MACE-MPA-0 (machine-learned potential) gives Y2PtAl (P4/mmm) a bulk modulus B_0 of 82 GPa.
r2SCAN predicts that In₄AlP₄As (I4̄m2, #119) has a bulk modulus B_0 of 70 GPa.